Calculated properties

Q: What does PET-MAD-S 1.6+D3(BJ) (machine-learned potential) give for SnSi6C7 [R3m] (-2.25% uniaxial strain along [0001], other dimensions held)?
A: The energy relative to the unstrained cell is 8.824 meV/atom and the uniaxial stress, positive in tension is -11.59 GPa.

Task: estimate the PBE result for Bi3Ta3Te4Se2 [#156] (remark: doubtful: it includes the strain energy of another functional's geometry).
Answer: formation energy 0.00 eV/atom

Task: estimate the PBE result for a sheet of MnTe (remark: not the ground state).
Answer: work function 4.21 eV

Q: What does PBE give for ZrSn3S8 [#166] (+1.6% strain along [0001], no Poisson relaxation)?
A: The energy relative to the unstrained cell is 1.445 meV/atom, the uniaxial stress, positive in tension is 1.172 GPa and the hole mass (harmonic mean over directions) is 1.022 m_e.

Task: estimate the PBEsol result for Ge3Si3N8 [#5].
Answer: lattice constant a 9.399 Å, lattice constant b 6.663 Å, lattice constant c 6.601 Å, density 4.662 g/cm³, mean distance to the nearest neighbour 1.769 Å and β of the conventional cell 134.5 °

Task: estimate the r2SCAN+rVV10 result for Ba2TiPbO6 [#38] (uniaxially strained by -1.5% along [100]).
Answer: energy relative to the unstrained cell 2.030 meV/atom and uniaxial stress, positive in tension -2.987 GPa

Task: estimate the HSE06@PBE result for Mg6SnZnSe8 [C2/m] (-2% biaxial strain in the (001) plane).
Answer: theoretical band gap 0.74 eV

Task: estimate the r2SCAN+rVV10 result for AlB2P3 [Cmcm].
Answer: theoretical band gap 0.64 eV

Q: What does PBEsol give for FeCo [Pm-3m] (on the lattice of FePd) (remark: doubtful)?
A: The density of states within about 0.2 eV of the Fermi level is 0.593 states/eV per atom and the spin polarisation near the Fermi level is -43.44 %.

Task: estimate the revPBE result for Ga3AlN4 [Cm] (Cm order with 33% unlike pairs) (remark: doubtful: it includes the strain energy of another functional's geometry).
Answer: formation energy -0.72 eV/atom

Task: estimate the HSE06@PBE result for a sheet of InGaS2 (on the lattice of InGaSe2).
Answer: theoretical smallest direct gap 2.124 eV

Task: estimate the PBEsol result for PbSi2C3 [#156].
Answer: theoretical smallest direct gap 1.098 eV

Q: What does PBE give for SnGe2Se3 [#8] (+4.5% shear deformation between [001] and [010])?
A: The energy relative to the unstrained cell is 1.712 meV/atom and the shear stress is 0.463 GPa.

Q: What does PBE+D3(BJ) give for TaMo3S5Te3 [Pm]?
A: The formation energy is -0.68 eV/atom.

Task: estimate the PBE result for Sr2PbO3 [Immm].
Answer: formation energy -1.96 eV/atom

Task: estimate the PBE+D3(BJ) result for ZnS [Fm-3m] (at 12 GPa).
Answer: theoretical band gap 0.00 eV
Measurements on ZnS (zinc-blende, F-43m) at ambient pressure find a band gap of 3.67 eV (298 K, direct, optical absorption).